DFT results

* crystalline Hf3WN4 on amorphous ZrO2: r2SCAN (remark: a learned potential made the glass) Φm,vac (separated metal slab) 4.221 eV, unrelaxed work of separation 1.395 J/m2